## transition state of the gas-phase reaction Al(CH3CH(CH3)O)(CH3)2 + Si(NH2)(OSiH3)3 → Al(CH3)2(NH2) + Si(OSiH3)3(OCH(CH3)2), singlet path, step 1 of 2; second reactant: a molecular model of an amino group on oxide; surface modeled: silicon oxynitride
ωB97X-D3(BJ) results
Al–O distance (bond broken in the reaction): 1.78 Å
Mayer bond index of the Al-O bond that the reaction cleaves: 0.76
Si–N distance (bond broken in the reaction): 1.79 Å
Mayer bond index of the Si-N bond that the reaction cleaves: 1.01
Al–N distance (bond formed in the reaction): 2.01 Å
Mayer bond order for the aluminum–nitrogen bond established in the course of the reaction: 0.57

## O2 adsorbate on 4H-SiC(0001) with a complete Si–H termination layer, coverage 1.02 per nm², reacted: split into 2 × OH (with H from the surface, on Si), 1 O-O bond opened
HSE06-D3//r2SCAN+rVV10 results
remark: not checked against measurements; other products may be lower
reaction energy for chemisorption from the gas, with reaction at the surface (negative = exothermic): -7.00 eV

## gas-phase oxidative addition RhCp + CH3OH → RhH(CH3O)Cp
PBE0-D3(BJ)//ωB97X-D3(BJ) results
remark: the same calculation in ωB97M-V missed its lab check on activation energies
enthalpy barrier at 298 K with respect to the free reactants on the triplet potential energy surface: 30.2 kJ mol⁻¹

## clean NiSi(010) surface (indexed in Pnma with b as the shortest axis), surface Si atom (bonded to H, 4 Ni and Si; 0.1 Å above the adsorbate-free surface's top heavy atom; one of 2 alike) beside reacted AsH3 (split into AsH (on Ni and Si) and 2 × H (on Si)), coverage 0.89 × 10¹⁴ cm⁻²
PBEsol ΔSCF on r2SCAN+rVV10 geometries results
remark: its lab check passed, but had no case like this; the thin slab distorts; the surface is metastable, as it has a lower form; other products may be lower
Si 2p3/2 XPS peak position on a Fermi-referenced binding-energy scale calibrated with one measured line: 99.33 eV
Si 2p3/2 BE shift from the substrate signal: -0.43 eV